Computed values

* bare Ru(0001) slab, C atom (bonded to 2 C and 2 Co) of intact adsorbed dicobalt hexacarbonyl tert-butylacetylene, surface coverage 0.63 nm⁻²: RPBE ΔSCF on r2SCAN+rVV10 geometries (remark: not checked against measurements; partly dissociated, with a bond stretched by over 18%) core-level C 1s binding-energy shift (relative to C bonded to 2 C and 2 Co in gaseous CCTBA, after adding the adsorbate-free surface's work function) -2.03 eV
* otherwise hydrogen-covered InN(0001) surface, reaction GaCl(g) + NH2* → NH(GaHCl)* (insertion in a surface bond) at a surface In atom, H coverage of 3/4 monolayer, adjacent In-H group, surface supercell of 1.30 nm²: HSE06-D3(BJ)//r2SCAN+rVV10 (remark: not checked against measurements; other bonds change too; the surface rearranged as it relaxed) ΔE‡ (from the start of the path) 3.03 eV, ETS relative to separated reactants 1.05 eV, reverse reaction barrier 2.28 eV
* amorphous Ga-Zn oxide (Ga:Zn = 2:1), O atom (bonded to 2 Ga and 1 Zn; 2.82 Å from the defect) at an O vacancy (charge 0; the missing O was bonded to 2 Ga and 1 Zn; nearest metals Ga at 1.4 Å, Ga at 1.5 Å, Zn at 2.1 Å, Zn at 3.1 Å and Ga at 3.1 Å): r2SCAN (remark: not checked against measurements; a learned potential made the glass; with the core hole its sign may differ) initial-state O 1s core-level shift (CLS) from the mean O binding energy in the defect-free film -0.12 eV, initial-state ΔBE(O 1s) vs. the same atom without the defect -0.15 eV
* adsorbate-free InP(110), reaction InCH3(g) → InCH3* (adsorption of a growth species), periodic surface cell, 1.47 nm²: rev-vdW-DF2//r2SCAN+rVV10 (remark: not checked against measurements) E_ads (negative for exothermic adsorption) -1.67 eV
* non-crystalline Ga₂O₃, 13 O atoms (those within 4 Å of the defect) at an O vacancy (charge +2; the missing O was bonded to 3 Ga; nearest metals Ga at 1.7 Å, Ga at 2.0 Å, Ga at 2.8 Å, Ga at 3.3 Å and Ga at 3.3 Å): r2SCAN (remark: not checked against measurements; a learned potential made the glass; includes a lasting rearrangement of the glass; without the cell's charged background, about 0.2 eV higher per unit of positive charge) mean initial-state O 1s core-level shift (CLS) in binding energy vs. the same atoms without the defect 0.18 eV
* H₂O₂ on O-precovered Ir(111) (9.7 O/nm²), cell cross-section 1.03 nm^2: RPBE//rev-vdW-DF2 (remark: the same calculation in rev-vdW-DF2 missed its lab check on clean surfaces; the layer rearranges into a higher form than its reference, and a lower one may exist; the search may have missed a lower arrangement of the layer) ΔE_ads (negative for stable adsorption) 0.32 eV, shift in adsorption energy vs. the clean surface (positive if weaker) 0.39 eV
* the reaction [CH3][N]1[SiH]2[N]([CH3])[C]12[CH3]* → [CH3][N]1[Si]2[N]([CH3])[C]12[CH3]* + H* on Ni/Si-terminated NiSi(010) (axes b < a < c): optB88-vdW//rev-vdW-DF2 (remark: the same calculation in rev-vdW-DF2 missed its lab check; it probably has a faster way to split) transition-state energy relative to the gas-phase reactant -2.59 eV
* monoclinic ZrO2 in P21/c, Al on Zr's site next to N on O's site, charge -1, spin 1/2, on the O site with 3 Zr at a mean 2.09 Å, about C1 symmetry, nucleus: O with 3 Zr at 2.04 to 2.17 Å, 2.98 Å from the atom with the most spin: HSE06 (remark: this charge is never the stable one) p-projected spin magnetization within the atom's PAW sphere 0.017 electrons
* Ti2CN in I41/amd, Os migration by the interstitial mechanism, an ordered alloy: optB86b-vdW on r2SCAN geometries (remark: not checked against measurements) Em along [100] 0.95 eV, Em (3D) 1.23 eV, formation energy of the highest transition state for Os migration, referenced to bulk Os 10.88 eV
* amorphous In-Ga oxide (In:Ga = 1:2), In atom (neighbours O at 2.07, 2.08, 2.11, 2.12 and 2.26 Å; nearest metal Ga at 3.02 Å; 2.19 Å from the defect) at an O vacancy (charge +2; the missing O was bonded to 2 In and 1 Ga; nearest metals Ga at 2.1 Å, In at 2.2 Å, In at 2.4 Å, Ga at 2.9 Å and Ga at 3.4 Å): r2SCAN (remark: such values missed their lab check, which had only other elements; a learned potential made the glass) ¹¹⁵In quadrupolar coupling constant C_Q -224 MHz, quadrupole asymmetry parameter η 0.47
* monoclinic HfO2 in P21/c, Zr on Hf's site next to Zr on Hf's site, charge -1, spin 1/2, about C1 symmetry: DD-PBE0 on HSE06 geometries sum of Hf atomic spin populations 0.13 electrons, sum of O atomic spin populations 0.32 electrons, sum of Zr atomic spin populations 0.55 electrons
* glassy As₂Se₃, reaction As-Se + HF → As-F + H-Se of one molecule with one As-Se bond, one representative site, d(As–Se) = 2.41 Å, ∠As–Se–As = 94°, attacked As bound to 3 Se, leaving Se to 2 As: r2SCAN+rVV10 (remark: a learned potential made the glass; the highest of 2 saddles) theoretical Γ-point band gap of the cell at the transition state 1.23 eV
* alpha-quartz SiO₂, (As_Si–Zr_Si) defect complex, q = 0, S = 1/2, approximately C1 symmetry: r2SCAN on HSE06 geometries (remark: this charge is never the stable one) sum of As atomic spin populations 0.42 electrons, sum of O atomic spin populations 0.56 electrons, sum of Si atomic spin populations 0.02 electrons, sum of Zr atomic spin populations 0.00 electrons
* aqueous-phase hydrolysis of the Ga-O linkage by water in the GaF₂(H₂O)-OGa(OH)₂(H₂O) cluster representing Ga₂O₃, model with 3 extra explicit waters, bond hydrolysis in pure water: LC-ωPBE-D3(BJ)/SMD//B3LYP-D4 (remark: this method missed its lab check; includes the metal's uptake of water; the metal may hold too few waters; forms with a further bridge, which can be much lower, were left out) free energy of the product complex with respect to the isolated reactants at 25 °C -9.4 kJ mol⁻¹
* near-interface N dangling bond with three Ga back bonds for SiO₂ on polar-oriented Al₀.₂₅Ga₀.₇₅N, 0.9 Å into the Al0.25Ga0.75N from interface 2, the N face, (000-1), of Al0.25Ga0.75N against SiO2, total charge 0, reaction: N-H → bare N + H on a nearby anion: r2SCAN (remark: one path at one site in one model; only H's modes are counted; not checked against measurements) zero-point energy of the transition state minus that of the reactant state, with hydrogen -0.158 eV, zero-point energy of the transition state minus that of the reactant state, with deuterium -0.112 eV, zero-point energy correction to the reverse barrier for hydrogen -0.151 eV, ΔZPE of the reverse barrier with deuterium -0.107 eV, zero-point energy correction to the reaction energy, with hydrogen -0.007 eV, zero-point energy correction to the reaction energy, with deuterium -0.005 eV
* amorphous In-Ga-Zn-O (In:Ga:Zn = 3:2:1), O atom (bonded to 3 In and 1 Ga at 1.91 to 2.30 Å), non-defective cell, melt-quench realization 8: HSE06 on r2SCAN geometries (remark: such values missed their lab check; a learned potential made the glass) ¹⁷O quadrupole coupling C_Q (eQV_zz/h) -1.63 MHz
* uncovered (110) surface of TiO₂ with the rutile structure, ordered monolayer of the carboxylic acid C13H23F3O2 (R-COOH → RCOO* + H*, R = 12,12,12-trifluorododecyl, H* on a surface anion), molecules packed at 3.92 per nm², 3 to a cell: optB88-vdW on rev-vdW-DF2 geometries (remark: this kind of calculation missed its lab check; sensitive to the slab's thickness; such changes were mostly too negative; not every molecule is bonded to the surface; protons moved, so the layer isn't quite the equation's product) coating-induced work function change Δφ from the vacuum level shift under flat-band conditions -0.63 eV
* N diffusion into the Si-terminated ZrSi₂(021) surface, axes c < a < b, the most weakly bound atom of an adsorbed layer of 9.8 N atoms/nm² (6 per cell), with the others left on the surface, from its most stable site up to 2.58 Å deep to that 2.58 to 5.16 Å deep: BEEF-vdW on rescaled rev-vdW-DF2 geometries (remark: not checked against measurements; the layer reconstructs the surface, and other reconstructions may be lower; metastable, as a structure with one of the layer's atoms under the surface lies lower) overall activation energy (no ZPE) 2.37 eV
* excess fluorine atom in a-Ru₇₂B₂₈, in one cell, at the most stable site, with nearby atoms Ru 2.18, Ru 2.23, Ru 2.27, B 2.44, Ru 2.70, Ru 2.74, Ru 2.75 Å away, without zero-point energy: PBEsol on rescaled r2SCAN geometries (remark: not checked against measurements; a site's energy may be too low, if the glass itself settled; a most stable site has a host atom moved to another place, and a lower one may have been missed; a learned potential made the glass) energy of solution per solute atom at the most favorable site with respect to gas-phase F₂ -0.56 eV
* non-crystalline In-Zn oxide of metal composition In:Zn = 1:1, O atom (bonded to 3 In and 1 Zn; 3.00 Å from the defect) at an O vacancy (charge 0; the missing O was bonded to 2 In and 2 Zn; nearest metals Zn at 1.7 Å, In at 1.8 Å, In at 2.1 Å, Zn at 2.3 Å and Zn at 3.0 Å): r2SCAN (remark: such values missed their lab check; a learned potential made the glass) ¹⁷O quadrupole coupling C_Q (eQV_zz/h) -1.75 MHz, quadrupole asymmetry parameter η 0.29
* excess fluorine atom in a-Ta₅₀N₃₂O₁₈, in one cell, at the most stable site, with nearby atoms Ta 2.09, Ta 2.12, Ta 2.23, O 2.40 Å away: r2SCAN (remark: a learned potential made the glass) Bader charge on F -0.76 e, approximate partial volume of F 4.2 Å^3, maximum atomic displacement in the host (occurring for O) 0.12 Å
* the gas-phase reaction AlCl2(OAc) → AlCl2 + OAc: CCSD(T)//PBE0-D3(BJ) (remark: not checked against measurements; the program warned about an electronic state) bond-breaking enthalpy at 298 K 582.8 kJ mol⁻¹
* amorphous In-Ga oxide (In:Ga = 1:5), Ga atom (with a share of the trapped electrons; neighbours O at 1.88, 1.96, 2.02 and 2.06 Å; nearest metal Ga at 2.63 Å; 1.71 Å from the defect) at an O vacancy (charge 0; the missing O was bonded to 3 Ga; nearest metals Ga at 1.5 Å, Ga at 1.7 Å, Ga at 1.9 Å, Ga at 3.6 Å and Ga at 3.6 Å): HSE06 on r2SCAN geometries (remark: such values missed their lab check; a learned potential made the glass) gallium-71 quadrupolar coupling C_Q -15.6 MHz, quadrupole asymmetry parameter η 0.54
* an adlayer of atomic Ni on Al-terminated NiAl(100), 1.0 nm² cell: rev-vdW-DF2 (remark: the program warned about an electronic state) work function at a coverage of 4.0 per nm² 4.77 eV, mean net charge per adsorbate from Bader analysis, coverage 4.0 per nm² -1.36 e, work function at a coverage of 6.0 per nm² 4.87 eV, mean net charge per adsorbate from Bader analysis, coverage 6.0 per nm² -1.29 e, work function at a coverage of 8.0 per nm² 4.90 eV, mean net charge per adsorbate from Bader analysis, coverage 8.0 per nm² -1.17 e
* Al(CH₃)₃ on Al/Ir-terminated IrAl(110) with 2.9 preadsorbed PF₃ per nm², cell cross-section 1.02 nm^2: optB88-vdW//rev-vdW-DF2 (remark: the same calculation in rev-vdW-DF2 missed its lab check on clean surfaces; a bond is so stretched that an adsorbate may be little more than its pieces; an adsorbed state may be short-lived) ΔE_ads (negative for stable adsorption) -1.41 eV, shift in adsorption energy vs. the clean surface (positive if weaker) 0.36 eV
* beta-Si₃N₄ in P6₃/m, Rh_Si, N_defect = 1e20 cm^-3, charge state +1, free-carrier scattering omitted: HSE06 (partly with r2SCAN force constants) + T-matrix and Boltzmann transport (remark: the same calculation in r2SCAN missed its lab check on dopants that give free carriers; this method makes the pure crystal's conductivity far too high) average defect scattering rate of 2 THz phonons from mass contrast alone 1.1 ns⁻¹, average defect scattering rate of 3 THz phonons from mass contrast alone 10 ns⁻¹, average defect scattering rate of 4 THz phonons from mass contrast alone 38 ns⁻¹, average defect scattering rate of 6 THz phonons from mass contrast alone 180 ns⁻¹, average defect scattering rate of 8 THz phonons from mass contrast alone 90 ns⁻¹, average defect scattering rate of 12 THz phonons from mass contrast alone 63 ns⁻¹
* the product complex of the gas-phase abstraction Ti(CH3)Cl3 + CH3 → Ti(CH3)Cl2 + CH3Cl, doublet: PBE0-D3(BJ)//ωB97X-D3(BJ) (remark: not checked against measurements) enthalpy change from the free reactants at 298 K 0.0 kJ mol⁻¹
* bare Mo(110) slab, N atom (bonded to 2 H and C, and to Mo of the surface) of intact adsorbed MeNH2, surface coverage 0.89 nm⁻²: PBEsol ΔSCF on r2SCAN+rVV10 geometries (remark: its lab check passed, but had no case like this) N 1s binding energy (referenced to the Fermi level, calibrated to one measured line) 400.00 eV
* polar orthorhombic Hf₀.₅Zr₀.₅O₂ (space group Pca2_1) with 6.25% of the cations replaced by Zn and 6.25% by W, 0 GPa, Hf₁₄Zr₁₄Zn₂W₂O₆₄ quasirandom supercell, single configuration, single domain, 1-axis on the long axis, 3-axis on the polarization vector as defined from cubic fluorite: PBEsol (remark: not checked against measurements) elastic stiffness C11 331 GPa, elastic stiffness C22 361 GPa, elastic stiffness C33 356 GPa, elastic stiffness C23 123 GPa, elastic stiffness C13 102 GPa, elastic stiffness C12 131 GPa
* otherwise adsorbate-free GaN(10-10) surface, reaction H* + H* → H2(g) (recombinative desorption) at two bonded surface atoms (B-H and N-H), periodic surface cell, 1.32 nm²: transition-state theory on HSE06-D3(BJ)//r2SCAN+rVV10 (remark: r2SCAN+rVV10 missed its lab check on barriers) common logarithm of the reaction rate constant over the barrier (s⁻¹) at T = 700 °C 3.4, common logarithm of the reaction rate constant over the barrier (s⁻¹) at T = 900 °C 5.1, common logarithm of the reaction rate constant over the barrier (s⁻¹) at T = 1100 °C 6.3
* gaseous GaH(NMe3), name: hydrido(trimethylamine)gallium: G0W0@ωB97X-D3(BJ)//ωB97X-D3(BJ) (remark: not checked against measurements) ionisation energy of occupied level 8, counted from the highest, degenerate levels grouped 17.1 eV, ionisation energy of occupied level 9, counted from the highest, degenerate levels grouped 20.4 eV, ionisation energy of occupied level 10, counted from the highest, degenerate levels grouped 23.6 eV, ionisation energy of occupied level 11, counted from the highest, degenerate levels grouped 23.7 eV, ionisation energy of occupied level 12, counted from the highest, degenerate levels grouped 24.7 eV, ionisation energy of occupied level 13, counted from the highest, degenerate levels grouped 25.0 eV
* oxidative addition CuI(g) + CH₄(g) → CuH(CH₃)I(g): CCSD(T)//ωB97X-D3(BJ) (remark: the same calculation in ωB97M-V missed its lab check on activation energies; a large T1 diagnostic; its basis overbinds saddles with such heavy atoms, so the barrier is probably too low) ΔH‡ (298 K, triplet path, vs. separated reactants) 357.7 kJ mol⁻¹